Computed values

[r2SCAN] tetragonal Mn5Co3 (P4/mmm), (110) face: E_vac − E_F = 4.46 eV
[r2SCAN] tetragonal Co4Ni3 (I4/mmm), (105) face: E_vac − E_F = 4.78 eV
[r2SCAN] cubic RuSn (P2_13), (201) face: E_vac − E_F = 4.49 eV
[r²SCAN+rVV10] hexagonal Ba3SnN (P6_3/mmc), (10-10) face: E_vac − E_F = 2.77 eV
[r2SCAN] Nd4ZnS3 (I4/mmm), (100) surface: E_vac − E_F = 2.91 eV
[PBEsol] monoclinic HfZrC (C2/m), (101) face: E_vac − E_F = 3.71 eV
[r2SCAN] hexagonal Ti5Si3 (P6_3/mcm), (10-12) face: E_vac − E_F = 4.08 eV; vs measured: Ti5Si3 (P63/mcm): work function = 3.71 eV
[r2SCAN] Co8Pt3 (C2/m), (113) surface: E_vac − E_F = 5.07 eV
[PBEsol] tetragonal CuAuSn (I4/mmm), (114) face: E_vac − E_F = 4.60 eV
[r²SCAN+rVV10] tetragonal PbTe2 (I4/mcm), (213) face: E_vac − E_F = 4.90 eV
[r²SCAN+rVV10] GdCrB4 (Pbam), (211) surface: E_vac − E_F = 4.01 eV
[r2SCAN] orthorhombic NaPd5Si2 (Immm), (103) face: E_vac − E_F = 4.47 eV